(101)-oriented alpha-cristobalite SiO2 with 4.9 Q3 Si-OH surface sites per nm², band of the O-H stretch of OH bonded to Hf (the lower in wavenumber of 2 such; one mode per cell) at the reacting site after the step Hf-O-H* + SiH(NMe2)3 → Hf-O-SiH(NMe2)2* + HNMe2 (earlier: HfCl4 binds at O-H and loses Cl as HCl, then H2O replaces the grafted group's Cl with OH, releasing HCl (three times)), 1.6 nm² cell / GGA-PBEsol (remark: such values missed their lab check in r2SCAN+rVV10; the product may have lower forms) / harmonic vibrational frequency: 3716 cm-1